Formula; Case; Method; Remark; Cl_Cu–V_Cu pair migration barrier along [-101] [eV]; Cl_Cu–V_Cu pair migration barrier along [1-21] [eV]
Cl diffusion along the coincidence interface of Cu(111) with Ta-terminated trigonal Ta2N(0001); 13:9 heterointerface supercell, azimuthal angle 13.9°, misfit strain of -1.2% and -1.2% accommodated in Ta2N; RPBE; "the same calculation in r2SCAN missed its lab check; an idealized interface"; 1.44; 1.44